MACE-MPA-0 (machine-learned potential) gives NbTaO5 (#8) an isotropic shear modulus μ (Hill approximation) of 25.72 GPa, a Young's modulus (Voigt–Reuss–Hill average) of 68.45 GPa, a formation energy referenced to the C2/m phases of Ta2O5 and Nb2O5 of -3.243 meV per atom, a ν_VRH of 0.330, a vL (polycrystal) of 4.817 km s⁻¹ and a S-wave velocity of the polycrystalline material of 2.424 km s⁻¹.
DFT-PBEsol gives B4PAsSb2 (#160) a mean atomic volume of 15.2 Å^3/atom.
DFT (LDA) gives a neutral C interstitial defect in manganese ditelluride (MnTe2) (#63) (24-site supercell) a D(E) averaged from about 0.4 eV below to about 0.4 eV above EF of 0.452 states/eV per atom, a spin polarization around the Fermi energy of -1.81 %, a net magnetic moment of the simulation cell (spin only) of 0.202 Bohr magnetons and a largest local magnetic moment (spin contribution) of 3.190 Bohr magnetons.
DFT (LDA) predicts that MnRhSe4 (#10) has a D(E) averaged from about 0.2 eV below to about 0.2 eV above EF of 0.487 states/eV per atom, a spin polarization around the Fermi energy of -0.09 % and a largest local magnetic moment (spin contribution) of 2.881 Bohr magnetons.